tetragonal ordered ScTe$_{0.5}$S$_{0.5}$ (space group P4/mmm) (on the lattice of Sc2TeSe) was studied in PBEsol, where its calculated bandgap equals 0.00 eV.
Within AM05, orthorhombic In$_2$AlSb$_3$ (space group Imm2) is found to have a volume per atom of 33.1 Å3/atom.